Calculated properties

[DFT-PBEsol] RbLiCl2 (space group P4/nmm) (remark: doubtful: the cell is unstable against strain in DFT): elastic stiffness c11 = 26.82 GPa, elastic stiffness c12 = 34.28 GPa, elastic stiffness c13 = 5.86 GPa, elastic stiffness c33 = 39.40 GPa, elastic stiffness c44 = 6.27 GPa
[PET-OMAD-S (machine-learned potential)] Na3GaH6 (space group Fm-3m, no. 225): elastic stiffness c11 = 46.90 GPa, elastic stiffness c12 = 16.89 GPa, elastic stiffness c44 = -1.89 GPa, maximum zone-centre vibrational frequency of the computational cell = 1553 1/cm
[DFT-PBEsol] K2CdSnS4 (space group I-4) (remark: doubtful: the cell is unstable against strain in DFT): elastic stiffness c11 = 58.11 GPa, elastic stiffness c12 = 21.67 GPa, elastic stiffness c13 = 19.27 GPa, elastic stiffness c33 = 19.34 GPa, elastic stiffness c44 = 9.94 GPa
[DFT-PBEsol] Zn3SnSe4 (space group I-42m, no. 121) (remark: doubtful: the cell is unstable against strain in DFT): elastic stiffness c11 = 68.12 GPa, elastic stiffness c12 = 48.33 GPa, elastic stiffness c13 = 47.83 GPa, elastic stiffness c33 = 63.13 GPa, elastic stiffness c44 = -23.40 GPa
[PET-MAD-S 1.6 (machine-learned potential)] LaPo (space group Fm-3m, no. 225): elastic stiffness c11 = 126.7 GPa, elastic stiffness c12 = 12.46 GPa, elastic stiffness c44 = -2.69 GPa
[EAM (force field)] ZrPd4Al3 (space group R-3m, no. 166) (remark: doubtful: it relaxed to a cell whose proportions differ from the given one's by over 8%): elastic stiffness c11 = 140.2 GPa, elastic stiffness c12 = 76.55 GPa, elastic stiffness c13 = 56.53 GPa, elastic stiffness c33 = 163.9 GPa, elastic stiffness c44 = 10.40 GPa
[SevenNet-l3i5+D3(BJ) (machine-learned potential)] CaS2O6 (space group R3, no. 146): elastic stiffness c11 = 31.48 GPa, elastic stiffness c12 = 12.79 GPa, elastic stiffness c13 = -5.34 GPa, elastic stiffness c33 = 17.15 GPa, elastic stiffness c44 = -0.45 GPa
[DFT-PBEsol] Ag2GaAlO4 (space group I-4, no. 82) (remark: doubtful: the cell is unstable against strain in DFT): elastic stiffness c11 = 138.3 GPa, elastic stiffness c12 = 139.2 GPa, elastic stiffness c13 = 108.5 GPa, elastic stiffness c33 = 128.5 GPa, elastic stiffness c44 = -8.39 GPa
[SevenNet-l3i5+D3(BJ) (machine-learned potential)] MgSnSi2O6 (space group R3, no. 146): elastic stiffness c11 = 242.4 GPa, elastic stiffness c12 = 83.01 GPa, elastic stiffness c13 = 8.29 GPa, elastic stiffness c33 = 30.18 GPa, elastic stiffness c44 = -4.05 GPa
[MACE-MPA-0+D3(BJ) (machine-learned potential)] KAg3ZrSe4 (space group P-43m, no. 215): elastic stiffness c11 = 49.42 GPa, elastic stiffness c12 = 29.54 GPa, elastic stiffness c44 = -6.64 GPa
[PET-MAD-S 1.6 (machine-learned potential)] BaGaSbF (space group P4/nmm): elastic stiffness c11 = 53.89 GPa, elastic stiffness c12 = 55.11 GPa, elastic stiffness c13 = 32.77 GPa, elastic stiffness c33 = 37.86 GPa, elastic stiffness c44 = 21.59 GPa
[SevenNet-0 (machine-learned potential)] Hf5Mn4Fe (space group P4/mmm, no. 123): elastic stiffness c11 = 240.4 GPa, elastic stiffness c12 = 133.4 GPa, elastic stiffness c13 = 129.7 GPa, elastic stiffness c33 = 227.8 GPa, elastic stiffness c44 = -13.75 GPa
[DFT (LDA)] Y2GeMoO8 (space group I-4, no. 82) (remark: doubtful: the cell is unstable against strain in DFT): elastic stiffness c11 = 275.8 GPa, elastic stiffness c12 = 165.2 GPa, elastic stiffness c13 = 102.2 GPa, elastic stiffness c33 = 255.3 GPa, elastic stiffness c44 = 10.18 GPa
[DFT-HSE06] zinc-blende MgS (remark: doubtful: the differences between the cells may be largely numerical noise or rounding): elastic stiffness c11 = 79.02 GPa, elastic stiffness c12 = 55.75 GPa
[DFT-PBEsol] Mg4RhPd2Au (space group R-3m, no. 166) (remark: doubtful: the cell is unstable against strain in DFT): elastic stiffness c11 = 173.8 GPa, elastic stiffness c12 = 90.76 GPa, elastic stiffness c13 = 59.32 GPa, elastic stiffness c33 = 200.9 GPa, elastic stiffness c44 = 12.43 GPa
[SevenNet-0 (machine-learned potential)] PdCo2NiGe2 (space group P3m1, no. 156): elastic stiffness c11 = 222.5 GPa, elastic stiffness c12 = 169.7 GPa, elastic stiffness c13 = 101.2 GPa, elastic stiffness c33 = 125.8 GPa, elastic stiffness c44 = 22.34 GPa